1. zinc-blende BP (F-43m), interstitial Fe: HSE (remark: a lower state may be missing; this method missed its lab check on levels) emission FWHM at 300 K for electron capture in charge state +1 0.21 eV
2. amorphous InGaZnO4, O atom (bonded to 3 In at 2.05 to 2.09 Å), defect-free, quenched sample 2: LAK on r²SCAN geometries (remark: such values missed their lab check; a learned potential made the glass) ¹⁷O C_Q 4.49 MHz
3. the reactant complex of the gas-phase reaction Si(CH3)3(N(CH3)2) + HOSiH2OSiH2OH → Si(CH3)3(OSiH2OSiH2OH) + HN(CH3)2, singlet; path: proton relay through the neighboring OH; second reactant: a molecular model of a pair of neighbouring silanols; surface modeled: silica: ωB97X-D3(BJ) silicon–nitrogen distance for the bond that the reaction cleaves 1.77 Å, silicon-nitrogen bond order from Mayer analysis for the bond that the reaction breaks 0.91, H-O distance (shorter bond that the reaction breaks) 0.97 Å, H-O Mayer bond order (shorter bond that the reaction breaks) 0.91, H-O distance (longer bond that the reaction breaks) 1.01 Å, H-O Mayer bond order (longer bond that the reaction breaks) 0.83
4. amorphous SiOCN with 11% H (modelled as Si40O40N18C10H14), reaction Si-N + NH3 → Si-NH2 + H-N of one molecule with one Si-N bond, at one 1.8 Å bond picked for a low transition state, with the attacked Si bonded to 1 O, 2 N and 1 C, and the leaving N to 3 Si at angles of 111° and 131° to the bond: PBE0-D3(BJ) on r²SCAN+rVV10 geometries (remark: not checked against measurements; the glass is a bond-switching model; other bonds change too) pre-reaction complex (PRC) formation energy from the free gas molecule and the empty glass host -0.42 eV
5. 4H-SiC (P63mc), As on Si's site next to interstitial F, in its lowest form at each charge: r²SCAN (remark: the pair may not be bound; not checked against measurements) (0/2+) defect level above the top of the valence band 0.08 eV, pressure coefficient of the energy separation from the VBM up to the (+2/0) level -5 meV/GPa, ∂(E_CBM − ε(+2/0))/∂P 8 meV/GPa
6. (0001)-oriented hexagonal La2O3 with a hydroxylated surface (OH coverage: 10.0 nm⁻²), band of the O-H stretch of hydrogen-bonded OH bonded to two La (one mode per cell), 1.2 nm² cell: GGA-PBEsol (remark: one of several forms of this termination) average bond length for the stretching mode 0.985 Å
7. tetragonal Sc2MgGa2 (P4/mbm), r2SCAN structure: GGA-PBEsol Fermi velocity averaged over the Fermi surface 3.55 ×10⁵ m/s
8. amorphous Al2O3 with 7.2 OH per nm², reaction O-H* + PCl3 → O-PCl2* + HCl, 1.11 nm² cell, gas at 10 Pa: transition-state theory on rev-vdW-DF2//r²SCAN+rVV10 (remark: this method missed its lab check on sticking probabilities; a lower path may exist; includes a surface proton's move; one patch of a glass that a learned potential made; other bonds change too; the slab has a lower form) base-10 logarithm of the per-site net rate in s⁻¹ at 150 °C, assuming no competing reactions -3.5, base-10 logarithm of the per-site net rate in s⁻¹ at 250 °C, assuming no competing reactions -3.0, base-10 logarithm of the per-site net rate in s⁻¹ at 350 °C, assuming no competing reactions -2.7, base-10 logarithm of the per-site net rate in s⁻¹ at 450 °C, assuming no competing reactions -2.4
9. clean NiSi(010) (Pnma setting, b the shortest axis), Si atom (bonded to 2 H and 2 Cl, and to Si of the surface) of intact adsorbed SiH2Cl2, coverage 0.89 per nm²: r²SCAN ΔSCF on r²SCAN+rVV10 geometries (remark: not checked against measurements; the thin slab distorts; the surface is metastable, as it has a lower form; at best metastable, as a reacted form is lower) work-function-corrected Si 2p3/2 BE shift (adsorbate-free surface Φ added) relative to Si coordinated by 2 H and 2 Cl in gas-phase SiH2Cl2 -3.52 eV, initial-state effect on the Si 2p3/2 XPS shift from Si bound to 2 H and 2 Cl in the free SiH2Cl2 molecule, vacuum-referenced by adding the adsorbate-free surface's work function -0.10 eV, final-state (screening) part of the Si 2p3/2 shift (relative to Si bonded to 2 H and 2 Cl in gaseous SiH2Cl2, after adding the adsorbate-free surface's work function) -3.42 eV
10. clean TiN (100) facet, reaction [C4H9O3P]H* + HfCl4 → [C4H9O3P]HfCl3* + HCl at a full inhibitor layer of butylphosphonic acid (bound by BuPO3H2 → PC4H10O3* + ½ H2; 5.6 per nm²), 1.78 nm² cell: r²SCAN+rVV10 (remark: not checked against measurements; from a constrained structure, not a true saddle; its electronic state is in doubt) activation barrier from the adsorbed state 4.98 eV
11. gas-phase dissociative electron attachment e⁻ + Ir(Me-amd)(C2H4) → Ir(C2H4)⁻ + Me-amd, Me-amd: N,N'-dimethylacetamidinato: r²SCAN-D4//ωB97X-D3(BJ) (remark: not checked against measurements; a ground state's spin is unsure) thermochemical threshold Eth(0 K) 2.81 eV
12. elementary step CH3C(CH2)C(CH2)CH2* + * → CH3C(CH)C(CH2)CH2* + H* on Ru(10-15): rev-vdW-DF2 d(C–H) at the transition state for the bond being cleaved 1.62 Å, abs(ν_imag) at the TS, rigid slab 845 cm⁻¹, net Bader charge of the adsorbate at the transition state -0.61 e, ZPVE correction to the forward barrier height -0.13 eV
13. (012) twin boundary in m-HfO2: r²SCAN (remark: from thin grains and few k-points, so it can be tenths of an eV off; a lower structure may exist; may depend on the cell's size; the boundary is a wide layer) highest occupied level relative to the bulk valence band maximum -0.12 eV, lowest unoccupied state relative to the bulk CB minimum -0.08 eV
14. wurtzite AlN (P63mc), Ba on Al's site: HSE (remark: this charge state isn't settled) nearest-neighbor Ba-N distance (charge state +3) 2.36 Å, barium displacement from the lattice site in the +3 charge state 0.02 Å
15. gaseous SiH2(C2H4), name: (ethylene)dihydridosilicon: binary-encounter-Bethe (BEB) theory on Hartree-Fock orbitals with an ωB97M-V threshold (remark: not checked against measurements) 70 eV total electron ionisation (EI) cross-section 9.36 Å², 100 eV total electron ionisation (EI) cross-section 8.89 Å², 200 eV total electron ionisation (EI) cross-section 6.79 Å², 500 eV total electron ionisation (EI) cross-section 3.86 Å², 1000 eV total electron ionisation (EI) cross-section 2.31 Å²
16. reaction Mo(CH2CHCH)Cp(CO)2* → MoCp(CO)2* + CH2CHCH* on Mo(110): harmonic transition-state theory on RPBE//rev-vdW-DF2 log10 k_fwd (s⁻¹) at 200 °C 8.9, log10 k_fwd (s⁻¹) at 300 °C 9.7, log10 k_fwd (s⁻¹) at 400 °C 10.3, log10 of the backward rate constant in site⁻¹ s⁻¹ at 300 °C and unit coverages 3.3
17. β-Si3N4(0001) slab terminated by 6.0 NH2 and 6.0 NH per square nanometer of surface, N atom (in Cl4H2NSi2; bonded to 2 H and Si; donating an H bond to N) of the adsorbed product of the step N-Si(SiCl3)Cl2* + NH3 → N-Si(SiCl3)Cl(NH2)* + HCl (earlier: Si2Cl6 binds at N-H and loses Cl as HCl; SiCl3 = trichlorosilyl), coverage 0.67 per nm²: r²SCAN+rVV10 (remark: the product may have lower forms) smallest bond length d(N–H) 1.01 Å, d_max(N–H) 1.02 Å, r(N-Si) 1.69 Å, H···N distance of the donated hydrogen bond 2.05 Å, height along the surface normal, measured from the adsorbate-free slab's topmost heavy atom 2.0 Å
18. GaMe3 adsorbed on Si(100)-(2×1), with one Cl on each dimer atom, coverage 0.85 per nm², intact: r²SCAN+rVV10 (remark: at best metastable, as a reacted form is lower in r2SCAN+rVV10) sum of the net atomic Bader charges over the adsorbate 0.00 e, adsorption-induced vacuum level shift 0.09 eV
19. amorphous In-Ga-Zn-O (In:Ga:Zn = 1:1:2), Zn atom (bonded to 4 O; 2.51 Å from the defect) at interstitial H (charge +1; as a hydroxyl; nearest metals Ga at 2.4 Å, Zn at 2.5 Å, Ga at 3.2 Å, In at 3.3 Å and In at 3.6 Å): r²SCAN (remark: not checked against measurements; a learned potential made the glass; without the cell's charged background, about 0.2 eV higher per unit of positive charge; with the core hole its sign may differ) Zn 1s binding energy shift without final-state effects, relative to the Zn average in the defect-free film 0.34 eV, ΔEB(Zn 1s, initial state) with respect to the same site in the defect-free cell 0.14 eV
20. gas-phase reaction SbH2(NEtMe) → SbH2(NHMe) + C2H4: PBE0-D3(BJ) (remark: not checked against measurements) HTS − H_reactants at 298 K, single step 251.1 kJ/mol, one-step entropy change on activation at 298 K and 1 bar 0 J/(mol K)
21. process Co(O)H2(g) + e⁻ → CoH2(g) + O⁺(g) + 2e⁻: PBE0-D3(BJ)//ωB97X-D3(BJ) (remark: not checked against measurements; the double hybrid and the other functionals disagree; a species has a lower, rearranged form; the neutral has a lower form) thermochemical threshold Eth(0 K) 16.58 eV
22. gas-phase CF3CH2OH fragmenting into CF2CH2OH and atomic fluorine, parent molecule: 2,2,2-trifluoroethanol: r²SCAN-D4//ωB97X-D3(BJ) (remark: not checked against measurements) bond cleavage energy at 0 K 5.27 eV
23. amorphous MoO3 with 4.1 OH per nm² (a model of molybdenum's native oxide) versus amorphous SiO2 with 4.1 OH per nm², initial uptake of MoCl5 with no inhibitor, precursor at 10 Pa: transition-state theory on HSE06-D3(BJ)//r²SCAN+rVV10 (no better than guessing on published processes) (remark: r2SCAN+rVV10 missed its lab check on sticking probabilities; first steps on ideal surfaces, not a film's selectivity; one patch of a glass that a learned potential made; the limits are for a further step that takes 1 s or no time; the slab has a lower form; this approach missed its lab check on selectivity; uptake on SiO2 may be too low; uptake on oxidised Mo is rough) lower limit of the base-10 logarithm of the rate of uptake on oxidised Mo relative to that on SiO2 at 250 °C -4.1, lower limit of the base-10 logarithm of the rate of uptake on oxidised Mo relative to that on SiO2 at 400 °C -3.3, lower limit of the base-10 logarithm of the rate of uptake on oxidised Mo relative to that on SiO2 at 550 °C -2.7, upper limit of the base-10 logarithm of the uptake rate on oxidised molybdenum relative to SiO2 at 250 °C -1.7, upper limit of the base-10 logarithm of the uptake rate on oxidised molybdenum relative to SiO2 at 400 °C -1.5, upper limit of the base-10 logarithm of the uptake rate on oxidised molybdenum relative to SiO2 at 550 °C -1.2
24. gaseous MnCp2, name: bis(cyclopentadienyl)manganese: ωB97M-V//ωB97X-D3(BJ) Mn 3d character of the added electron's orbital in the geometry-optimised anion 78 %, C 2p character of the added electron's orbital in the geometry-optimised anion 20 %, r_rms (added-electron orbital, anion at its optimized geometry) 1.4 Å